At the DFT (r2SCAN) level, ZrCu4ZnAl2 intermetallic (space group #166) shows a distance between the nearest copper and zinc atoms of 2.43 Å, a distance between the nearest copper and aluminum atoms of 2.46 Å and a distance between the nearest zirconium and copper atoms of 2.75 Å.
At the DFT (r2SCAN) level, Mn2Ti Laves phase shows a shortest Mn–Mn distance of 2.41 Å and a shortest Ti–Ti distance of 2.85 Å.